DFT results

CsBeBrCl<sub>2</sub> in #9 (-2.4% strain applied along the [100] axis) was studied in PBEsol (remark: without LO-TO splitting), where its top optical phonon equals 606 cm-1.